tetragonal titanium vanadium hydride (TiVH₄) in #123 was studied in r²SCAN, where its net magnetic moment equals 0.29 μB/atom.

tetragonal Hf-Ir-Be compound HfIr₂Be₂ in #139 was studied in r²SCAN, where its density equals 14.30 g/cm³, its cohesive energy equals 6.35 eV/atom and its states at Fermi level equals 0.28 per eV per atom.

rhombohedral MgTiSb₂O₆ in #146 was studied in r2SCAN+rVV10, where its net magnetic moment equals 0.00 μB/atom.

tetragonal BiSbO₃ in #109 was studied in GGA-PBE, where its formation energy equals -1.22 eV/atom.

BaIn2Sb2 in P63/mmc was studied in r2SCAN+rVV10, where its calculated band gap equals 0.00 eV.

hexagonal Y-Ni-Zn compound YNiZn in #194 was studied in r²SCAN, where its formation energy equals -0.39 eV/atom.

Within r²SCAN, tetragonal strontium palladium germanide (SrPd₂Ge₂) in #139 is found to have a shear modulus of 34 GPa and a Young's modulus of 91 GPa.

Mo3O8 in Cmmm was studied in r2SCAN+U (remark: the magnetic order is undecided), where its net magnetic moment equals 0.07 μB/atom.